Simulation summary

Compound & Symmetry & Case & Method & Remark & Result \\
\hline
Sr2CoTaO6 & Fm-3m & Rb substituting for Sr, 1 in 8 & AM05+U & doubtful: the cells may be in different spin or electronic states, so their differences needn't come from the stated change & total spin moment per cell 17 μB; largest single-site spin moment (m_max) 3.146 μB \\
Cs2KRhF6 & Fm-3m & neutral cesium vacancy (VCs), 40-site supercell & vdW-DF2 & - & total spin moment per cell 1 μB; largest single-site spin moment (m_max) 0.189 μB \\
HPbOI & - & phosphorus replacing oxygen (PO) in a sheet, P doping level: 25% & TASK & doubtful & total spin moment per cell 0.167 μB; largest single-site spin moment (m_max) 0.047 μB \\
Sc3AlO6 & C2/m & neutral scandium vacancy (VSc) (6-fold site), 40-site supercell & r2SCAN+rVV10 & - & total spin moment per cell 1.002 μB; largest single-site spin moment (m_max) 0.630 μB \\
AgInTe2 & I-42d & Bi substituting for Te, 1 in 16 & r2SCAN+rVV10 & - & total spin moment per cell 1 μB; largest single-site spin moment (m_max) 0.302 μB \\
double perovskite Ca3TeO6 & - & arsenic replacing oxygen (AsO) (site 2 of 3), 1 out of 24 & DFT (r2SCAN) & - & total spin moment per cell 1 μB; largest single-site spin moment (m_max) 0.414 μB \\
calcite-type YbBO3 & - & neutral ytterbium vacancy (VYb), 40-site supercell & r2SCAN+SOC & 4f levels left out; 4f moments left out & total spin moment per cell 2.995 μB; largest single-site spin moment (m_max) 0.313 μB; largest magnitude of the atomic orbital moment μL 0.000 μB \\
Rb2SrSn2Se4 & C2/m & I substituting for Se (7-fold site), 1 in 12 & DFT (PBEsol) & - & total spin moment per cell 1 μB; largest single-site spin moment (m_max) 0.214 μB \\
Ag2VAsO6 & P-1 & Hf substituting for V, 1 in 4 & DFT (PBEsol) & - & total spin moment per cell 1 μB; largest single-site spin moment (m_max) 0.214 μB \\
RbAgSiF6 & P312 & neutral oxygen interstitial (O_i), 27-site supercell & DFT (PBEsol) & - & total spin moment per cell 2 μB; largest single-site spin moment (m_max) 0.892 μB \\
NaFeAlH6 & P312 & neutral fluorine interstitial (F_i), 72-site supercell & DFT (PBEsol) & - & total spin moment per cell 1 μB \\
CsCuS & Cmcm & phosphorus replacing sulfur (PS), 1 out of 12 & DFT (r2SCAN) & - & total spin moment per cell 1 μB; largest single-site spin moment (m_max) 0.282 μB \\
Ti2Pd2InSb & Fdd2 & neutral native titanium interstitial (Ti_i), 24-site supercell & N12 & doubtful: the moment doesn't fit the electron count, so bands are partly filled on this k-mesh & total spin moment per cell 3.881 μB; largest single-site spin moment (m_max) 1.062 μB \\
In3GaAl3N7 & R3m & neutral aluminum vacancy (VAl) (site 2 of 3), 42-site supercell & DFT (PBEsol) & doubtful: the moment doesn't fit the electron count, so bands are partly filled on this k-mesh & total spin moment per cell 2.75 μB; largest single-site spin moment (m_max) 0.513 μB \\
Bi2SiO5 & Cmc2_1 & antimony replacing silicon (SbSi), 1 out of 4 & TASK & - & total spin moment per cell 0.996 μB; largest single-site spin moment (m_max) 0.228 μB \\
pyroxene NaMnGe2O6 & - & nitrogen replacing oxygen (NO) (4-fold site), N doping level: 8.33% & BLYP & - & total spin moment per cell 7 μB; largest single-site spin moment (m_max) 3.569 μB \\
orthorhombic MgGeN2 & Pna2_1 & palladium replacing germanium (PdGe), 1 out of 8 & DFT (PBEsol) & - & total spin moment per cell 1.999 μB; largest single-site spin moment (m_max) 0.762 μB \\
Fe3S8 & R-3 & neutral sulfur vacancy (VS) (3-fold site), 33-site supercell & hybrid DFT (HSE06) & doubtful & total spin moment per cell 3.997 μB; largest single-site spin moment (m_max) 1.187 μB \\
SnSi2Ge3 & P6_3mc & neutral silicon vacancy (VSi) (site 2 of 2), 36-site supercell & hybrid DFT (HSE06) & doubtful: the moment doesn't fit the electron count, so bands are partly filled on this k-mesh & total spin moment per cell 0.998 μB; largest single-site spin moment (m_max) 0.064 μB \\
Li5NBr2 & Immm & neutral nitrogen antisite on the bromine site (NBr), 40-site supercell & DFT (LDA) & - & total spin moment per cell 2 μB; largest single-site spin moment (m_max) 0.517 μB \\
GeSi5N8 & I-4 & neutral native nitrogen interstitial (N_i), 28-site supercell & DFT (PBEsol) & - & total spin moment per cell 1 μB; largest single-site spin moment (m_max) 0.224 μB \\
TaIrSi & F-43m & As substituting for Si, 1 in 16 & hybrid DFT (HSE06) & doubtful & total spin moment per cell 0.250 μB; largest single-site spin moment (m_max) 0.020 μB \\
BeCu2I4 & I-42m & neutral beryllium vacancy (VBe), 35-site supercell & B3LYP & doubtful & total spin moment per cell 2 μB \\
pyrite-type MgO2 & - & phosphorus replacing magnesium (PMg), 1 out of 8 & LAK & - & total spin moment per cell 3 μB; largest single-site spin moment (m_max) 0.324 μB \\